First-principles data

When S on the P site (SP) in cubic AlP (charge +1, no free-carrier scattering) is calculated with r²SCAN + T-matrix and Boltzmann transport (remark: this method missed its lab check on dopants that give free carriers; the defect's scattering is probably a little low), the critical defect density n$_c$ for a 10% loss of lattice thermal conductivity (LTC) at room temperature is 1.5e+20 per cm³.
When vanadium on the C site in 4H-SiC (4H polytype, quasi-cubic (k) C site, neutral, 3 unpaired electrons, V relaxed off the site, like an interstitial beside a vacancy, averaged over directions) is calculated with r²SCAN + T-matrix and Boltzmann transport (remark: this method missed its lab check; leaves out scattering by the defect's spin or reorientation), the critical defect density n$_c$ for a 10% loss of lattice thermal conductivity (LTC) at room temperature is 2.8e+18 per cm³ and the critical defect density n$_c$ for a 50% loss of lattice thermal conductivity (LTC) at room temperature is 5e+19 per cm³.
When P on the Mg site (PMg) in rock-salt MgO (charge +1, no free-carrier scattering) is calculated with r²SCAN + T-matrix and Boltzmann transport (remark: this method missed its lab check on dopants that give free carriers; the defect's scattering is probably a little low), the critical defect density n$_c$ for a 10% loss of lattice thermal conductivity (LTC) at room temperature is 2.6e+19 per cm³ and the critical defect density n$_c$ for a 50% loss of lattice thermal conductivity (LTC) at room temperature is 4.3e+20 per cm³.
When F on the As site (FAs) in cubic GaAs (neutral, F relaxed off the site, like an interstitial beside a vacancy) is calculated with PBEsol (partly with r²SCAN force constants) + T-matrix and Boltzmann transport (remark: the same calculation in r2SCAN missed its lab check), the critical defect density n$_c$ for a 10% loss of lattice thermal conductivity (LTC) at room temperature is 5.6e+18 per cm³ and the critical defect density n$_c$ for a 50% loss of lattice thermal conductivity (LTC) at room temperature is 8.2e+19 per cm³.